Computed values

* Cs<sub>2</sub>PbCl<sub>2</sub>At<sub>2</sub>(100) surface (I4/mmm), 8.5 Å slab: HSE EA 2.5 eV
* Sc<sub>5</sub>MnCu<sub>4</sub>(101) surface (P4/mmm), 12.5 Å slab: MACE-MPA-0 (machine-learned potential) γ<sub>surf</sub> 1.4 J m-2
* Pd<sub>2</sub>Si<sub>5</sub>GeP<sub>4</sub> (P1): HISS computed energy gap 0.6 eV
* Cs<sub>5</sub>CuAs<sub>2</sub> (R-3m), Ba<sub>Cs</sub> (14-fold site), 1-in-20 replacement: optPBE-vdW (remark: doubtful: the moment doesn't fit the electron count, so bands are partly filled on this k-mesh) computed widest gap in the density of states around E<sub>F</sub> 0.235 eV, computed E<sub>LUMO</sub> − E<sub>HOMO</sub> 0.000 eV
* Ga2Al2Te5Se (P1): PBEsol+D3(BJ) (remark: doubtful: it includes the strain energy of another functional's geometry) formation energy from the elements -0.3 eV atom⁻¹
* Bi<sub>2</sub>SbSe<sub>3</sub> (P-3m1), Va<sub>Bi</sub><sup>0</sup> (site 1 of 2), pure-element reservoirs, 36-atom supercell: r²SCAN+D3(BJ) E<sub>form</sub> 2.6 eV
* Ag2Cu2TeO6 (C2/m), (010) surface, 4.4 Å film: HSE (remark: not the ground state) largest atomic spin magnetic moment 0.680 μB
* TiNbCo<sub>6</sub> (P-6m2): GGA-PBEsol lattice constant a 5.063 Å, lattice parameter c 4.071 Å
* Au<sub>2</sub>AgIn<sub>2</sub> (Pmmn), In<sub>i</sub><sup>0</sup>, 30 atoms per supercell: r²SCAN average DOS within approximately ±0.4 eV of the Fermi level 0.309 states/eV per atom
* TaNb<sub>15</sub> (Cmmm), Va<sub>Nb</sub><sup>0</sup> (site 3 of 7), 32 atoms per supercell: r²SCAN average DOS within approximately ±0.4 eV of the Fermi level 1.320 states/eV per atom
* Mg<sub>3</sub>SiGe (Pmc2<sub>1</sub>): GGA-PBEsol average DOS within approximately ±0.4 eV of the Fermi level 0.295 states/eV per atom, Mg<sub>3</sub>Si<sub>2</sub>–Mg<sub>3</sub>Ge<sub>2</sub> mixing energy (P4/mbm endmembers as reference) 3.354 meV per atom
* Nb2Co2GaBi (I-42d), neutral Nb vacancy, 24-atom cell: GGA-PBEsol (remark: doubtful: the moment doesn't fit the electron count, so bands are partly filled on this k-mesh) total magnetic moment per cell 0.877 μB, largest atomic spin magnetic moment 0.231 μB
* Sc<sub>3</sub>Zr(110) surface (P4/mmm), 11.3 Å slab: HSEsol average DOS within approximately ±0.2 eV of the Fermi level 1.106 states/eV per atom
* Nb<sub>5</sub>AlSn<sub>2</sub> (C2/c), Hf<sub>Nb</sub> (15-fold site), 1-in-20 replacement: HSE substitutional energy -0.2 eV
* NaH<sub>2</sub>S<sub>2</sub>O<sub>4</sub> (C2): HSE lattice constant a 15.18 Å, b lattice parameter 6.421 Å, lattice parameter c 5.397 Å
* SrMgZn<sub>2</sub>Ge<sub>2</sub> (P-3m1): r²SCAN average DOS within approximately ±0.4 eV of the Fermi level 0.129 states/eV per atom
* K2HOBr (P21/m), (010) surface, 4.2 Å film: r²SCAN ionisation energy 5.2 eV
* AgCu<sub>5</sub>Zn<sub>4</sub>(110) surface (P4/mmm), 8.3 Å slab: HSE (remark: doubtful: the cells may differ in a second way, such as a distortion that only some of them made, so their differences needn't come from the stated change) E<sub>vac</sub> − E<sub>F</sub> 4.4 eV
* YPd<sub>4</sub>P<sub>2</sub> (P4<sub>2</sub>/mnm): MS0 average DOS within approximately ±0.4 eV of the Fermi level 0.560 states/eV per atom
* In<sub>5</sub>N<sub>2</sub>P<sub>2</sub>Sb(100) surface (I-4m2), 7.8 Å slab: HISS average DOS within approximately ±0.2 eV of the Fermi level 0.093 states/eV per atom
* TiMo<sub>2</sub>NbS<sub>8</sub> (Imm2), O<sub>i</sub><sup>0</sup>, pure-element reservoirs, 24-atom supercell: r²SCAN (remark: doubtful: it includes the strain energy of another functional's geometry) E<sub>form</sub> -0.5 eV
* Si4C (C2), B substituting for C, 1 in 8: r²SCAN lattice constant a 11.03 Å, b lattice parameter 5.026 Å, lattice parameter c 7.867 Å, average distance from the dopant site to its 4 nearest neighbors 2.019 Å, atomic volume change ΔΩ/Ω<sub>0</sub> 0.982 %
* LaAu<sub>2</sub>(110) surface (Imma), 9.8 Å slab: GGA-PBEsol γ<sub>surf</sub> 1.1 J m-2
* Zr<sub>4</sub>NbN<sub>4</sub> (I4/m): GGA-PBEsol B<sub>0</sub> 240 GPa
* MgLaCu<sub>2</sub>(10-10) surface (P6<sub>3</sub>/mmc), 7.9 Å slab: TASK (remark: doubtful) average DOS within approximately ±0.2 eV of the Fermi level 0.636 states/eV per atom
* CuAgN2C2O2 (P-1): SevenNet-l3i5+D3(BJ) (machine-learned potential) volume per atom 14 Å³ per atom
* B19 VPt (Pmma), (001) surface, 4.7 Å film: BEEF-vdW average DOS within approximately ±0.2 eV of the Fermi level 1.414 states/eV per atom
* CdAs<sub>2</sub> (I4<sub>1</sub>22), Cu<sub>Cd</sub>, 1-in-8 replacement: DFT-LDA (remark: doubtful: it includes the strain energy of another functional's geometry) substitutional energy 1.0 eV
* HfTiAg<sub>2</sub> (P4mm), Nb<sub>Hf</sub>, 1-in-8 replacement: r²SCAN+D3(BJ)-ATM+SOC average DOS within approximately ±0.4 eV of the Fermi level 0.547 states/eV per atom
* W4STe7 (P3m1), As substituting for Te (site 1 of 7), 1 in 28: DFT-LDA (remark: doubtful: it includes the strain energy of another functional's geometry) substitutional energy 0.7 eV
* In<sub>5</sub>NP<sub>2</sub>As<sub>2</sub> (Cm): HISS computed lowest direct band-gap energy E<sub>dir</sub> 0.466 eV
* Ba3Fe2ZnO9 (P-3m1), Sr substituting for Ba (site 1 of 2), 1 in 6: OFR2 average DOS within approximately ±0.4 eV of the Fermi level 0.246 states/eV per atom, spin polarization around the Fermi energy -37.62 %, total magnetic moment per cell 12.34 μB, largest atomic spin magnetic moment 2.356 μB